Computed values

Formula	Space group	Functional	Result
Er1 Rb1 Sn1 Te3	P21/m	r2SCAN+rVV10 shifted to the HSE06 gap	refractive index n along [010] at λ = 589 nm 3.44; refractive index at 589 nm at 15° to the c axis 2.93; RI at 589 nm (vibration direction 34° from a) 3.19
Ag1 F6 H1 K1	P1	r2SCAN shifted to the HSE06 gap	calculated optical absorption onset relative to Eg 0.04 eV; E_onset (direct absorption, α = 10/μm) 3.04 eV; α_direct at λ = 589 nm 0.00 per μm; ideal solar cell efficiency for a 0.5 μm thick absorber with direct absorption only 7.2 %